[N12-SX] CsRb3Ge2Cl6Br2 (No. 38) (remark: doubtful: it includes the strain energy of another functional's geometry): energy of mixing from Cs2GeCl3Br and Rb2GeCl3Br in the I4mm structure = -0.992 meV/atom